DFT results

## vacancy-ordered double perovskite Rb2TeCl6 [No. 225], (111) facet, 6.1 Å film
HSE06@PBE results
calculated direct gap Eg,dir: 3.812 eV

## Ca3CdO4 [P4/mmm], (110) surface, 7.1 Å film
DFT-PBE results
electron affinity χ: 1.74 eV

## ZrN, (10-10)-oriented slab, about 8 Å thick
DFT-PBE results
density of states within about 0.2 eV of the Fermi energy: 0.379 states/eV per atom

## AgCuAl [Imm2], (100) surface, 6.0 Å film
DFT (LDA) results
work function Φ: 4.20 eV